formula, case, theory, remark, mean harmonic wavenumber weighted by IR intensity [cm-1]
Si(001)-(2×1):H surface (termination intact outside the sites involved), "band of the bend of GeH bonded to Ge and two Si (2 modes per cell) at the reacting site after the step SiH3CH3(g) → SiH2CH3* + H* (at the two atoms of one dimer (bare Ge and bare Ge)), supercell cross-section 2.4 nm²", rev-vdW-DF2, the product may have lower forms, 539